r²SCAN+D3(BJ) predicts that GaIn₃SSe₃ (R3m, rhombohedral) (+3% [1-100]/[0001] shear strain) has a lowest optical phonon at the zone centre (negative if imaginary) of 12.68 cm⁻¹.

DFT-r2SCAN gives MgSe (R3m) a lowest optical phonon at the zone centre (negative if imaginary) of 44.89 cm⁻¹, a mean electronic relative permittivity of 4.238, a long-wavelength refractive index (mean over directions) of 2.059 and a birefringence (extraordinary less ordinary index) of 0.011. Experiment gives MgSe (phase not stated) a refractive index of 2.42 (at 589 nm). Experiment gives MgSe (rock-salt, Fm-3m) an electronic permittivity of 5.95.

DFT-PBEsol predicts that CoSn₂ (I4/mcm, tetragonal) (uniaxial strain ∥ [110]: +3%) has a lowest optical phonon at the zone centre (negative if imaginary) of 96.45 cm⁻¹.

BEEF-vdW predicts that AlCsF₄ (P4/mmm, tetragonal) (at the lattice parameters of RbAlF₄) has a lowest optical phonon at the zone centre (negative if imaginary) of 89.40 cm⁻¹.

MACE-MPA-0 (machine-learned potential) predicts that Ir₆RuTi (P4/mmm, tetragonal) has a lowest optical phonon at the zone centre (negative if imaginary) of 104.1 cm⁻¹.

DFT-r2SCAN gives AuPt₅ (P4/mmm, tetragonal) (pressurized to 15 GPa) a lowest optical phonon at the zone centre (negative if imaginary) of 53.33 cm⁻¹.

DFT-r2SCAN predicts that BaPdZn₂ (R-3m, rhombohedral) has a lowest optical phonon at the zone centre (negative if imaginary) of 52.23 cm⁻¹, a resistivity from phonons at 300 K (in the basal plane) of 23.24 μΩ cm, a resistivity from phonons at 300 K (along c) of 104.9 μΩ cm, an electron-phonon coupling constant λ of 0.603 and an electrons' mean free path at 300 K of 5.248 nm.

DFT-r2SCAN gives In₈Mg (I4/mmm, tetragonal) a lowest optical phonon at the zone centre (negative if imaginary) of 24.47 cm⁻¹.

PET-OMat-S (machine-learned potential) predicts that Ag₂Pd₃PtS₆ (P-3m1, trigonal) (pressurized to 16 GPa) has a lowest optical phonon at the zone centre (negative if imaginary) of 82.04 cm⁻¹.

PET-OMat-S (machine-learned potential) gives NiPdTi₅V (Pmm2, orthorhombic) (+4.5% isotropic strain within the (100) plane) a lowest optical phonon at the zone centre (negative if imaginary) of 113.9 cm⁻¹.

DFT-HSE06 predicts that LiLa2NbO6 (P21/c) (+4.5% shear strain between [001] and [010]) has a lowest optical phonon at the zone centre (negative if imaginary) of 63.83 cm⁻¹.

PET-OMat-S (machine-learned potential) predicts that Cu₂NiSr (R3m, rhombohedral) has a lowest optical phonon at the zone centre (negative if imaginary) of 66.77 cm⁻¹.